Na2YSbSe4 (P2/m); PBEsol; frequency of the lowest Γ-point optical mode (negative values denote imaginary frequencies): 57.47 cm-1; average high-frequency dielectric constant: 8.553; zero-frequency electronic refractive index (directional average): 2.925
YRu2B2 (I4/mmm); SevenNet-l3i5 (machine-learned potential); bulk modulus K: 100 GPa
AlB2-type titanium diboride (#191); PBEsol; intrinsic resistivity at 300 K: 6.4 micro-ohm cm; vs expt.: resistivity = 7 μΩ cm
Hf1 Pt2 Se8 Sn1 (#10), uniaxial ε_[100] = +2.4%, ε$_⊥$ = 0; rVV10 (remark: without LO-TO splitting); top zone-centre optical mode: 213 cm-1
Ba1 Co1 O8 Si2 Sr2 (#164); PBEsol; magnetic moment per atom: 0.21 μ_B/atom
ordered YSc$_{0.5}$In$_{0.5}$N$_2$ (#123), (001) biaxial strain, ε = +1.5%; vdW-DF3-opt1 (remark: without LO-TO splitting); top zone-centre optical mode: 503 cm-1
Ca1 S2 Sn1 (#123); LDA; Voigt–Reuss–Hill shear modulus: 35.96 GPa; Young's modulus (Voigt–Reuss–Hill average): 91.49 GPa; Poisson's ratio ν$_H$ in the Hill approximation: 0.272; v$_L$ (polycrystal): 5.308 km s⁻¹; aggregate shear-wave velocity V$_S$: 2.970 km s⁻¹; Debye temperature from elastic wave velocities: 347.6 K
Al4SbPBi2 (I-4); r2SCAN; direction-averaged hole mass m$_h$ (harmonic mean): 0.193 mₑ
Ca2FeO3 (Immm); r2SCAN+rVV10 (remark: not the ground state); max. atomic spin moment m$_s$: 3.548 μ_B
Ca2 Ga1 Ir1 Ru1 Si1 (#25); rev-vdW-DF2; D(E) averaged from about 0.4 eV below to about 0.4 eV above E$_F$: 0.373 states/eV per atom
Cu2 Ge1 Mg1 Te4 (#121), (001)-plane biaxial strain: +4.5%, cell clamped out of plane; PBEsol; E(ε) − E(0): 35.53 meV atom⁻¹; mean in-plane stress σ$_∥$ (positive = tensile): 4.117 GPa
Pt1 S6 Sn1 Zr1 (#156); r2SCAN+D3(BJ); a: 3.620 Å; c: 16.95 Å; ρ: 5.157 g/cm^3; avg. NN distance r$_{NN}$: 2.505 Å; smallest first-neighbour distance of zirconium: 2.552 Å; largest Zr–ligand distance in the first coordination shell: 2.552 Å
Rb2CaCl2I2 (I4/mmm), at 3 GPa; PBEsol; low-frequency dielectric constant: 6.4
Mg5 Se8 Sn3 (#166); PBEsol; frequency of the lowest Γ-point optical mode (negative values denote imaginary frequencies): 53.65 cm-1
ordered InP$_{0.4}$As$_{0.6}$ (#5); SevenNet-0 (machine-learned potential) (remark: without LO-TO splitting); top zone-centre optical mode: 300 cm-1
Ni5Sn (Cmmm); HISS (remark: doubtful: the cell isn't fully relaxed); computed band gap E$_g$: 0.00 eV